rhombohedral LaInS2 (R-3m, #166), +3% equibiaxial strain in (0001) by HSE06 -> unit-cell parameter a 4.373 Å, c 21.71 Å, density 4.404 g/cm3, average distance from each atom to its closest neighbor 3.021 Å, shortest center-to-vertex distance in the S coordination polyhedron 2.924 Å, distance from S to its farthest first-shell neighbor 3.311 Å
NiIr5 (Cmmm), -1% biaxial strain in the (001) plane by r²SCAN -> unit-cell parameter a 3.777 Å, b-axis length 11.33 Å, c 3.826 Å, density 20.68 g/cm3, average distance from each atom to its closest neighbor 2.652 Å, shortest center-to-vertex distance in the Ir coordination polyhedron 2.640 Å
monoclinic Cd5Hg2STe6 (Cm, #8), +2.4% equibiaxial strain in (001) by HSE06 -> unit-cell parameter a 15.53 Å, b-axis length 4.690 Å, c 13.28 Å, density 6.064 g/cm3, average distance from each atom to its closest neighbor 2.778 Å, shortest center-to-vertex distance in the Te coordination polyhedron 2.838 Å
CoPt2Pd2 (I4/mmm) by PBEsol -> unit-cell parameter a 2.704 Å, c 19.12 Å, density 15.72 g/cm3, average distance from each atom to its closest neighbor 2.639 Å, shortest center-to-vertex distance in the Co coordination polyhedron 2.596 Å, distance from Co to its farthest first-shell neighbor 2.704 Å